First-principles data

We ran r2SCAN+rVV10 on LiRaBr3 (space group No. 140) (remark: without LO-TO splitting) and found that its maximum zone-center phonon frequency (no LO-TO splitting) is 301 cm^-1.
When Ba2LaGaO5 (space group No. 46) (start: r²SCAN) is calculated with GW (G₀W₀@r2SCAN), the calculated energy gap is 5.9 eV.
When CaLa3ON3 (space group No. 217) is calculated with r2SCAN+rVV10, the total magnetic moment per atom is 0.0 μ_B/atom.
We ran DFT-r2SCAN on LiAlSiS4 (space group No. 82) and found that its ρ is 2.12 g/cm^3, its energy above the convex hull of competing phases is 5 meV/atom and its atomisation energy per atom is 4.26 eV/atom.
We ran r2SCAN+rVV10, from the optical spectrum on ZnBN (space group No. 166) and found that its free-carrier plasma frequency ωp is 4.37 eV.
When FeB-type YNi (space group Pnma) is calculated with anisotropic Eliashberg theory in PBEsol, the anisotropic Eliashberg Tc is 0.5 K.
When laurionite-type lead hydroxyiodide is calculated with r2SCAN+rVV10, the electron effective mass m* is 0.63 m_e.
When Bi4Se2S (space group No. 166) is calculated with optB86b-vdW, the mean atomic volume is 30 Å³/atom.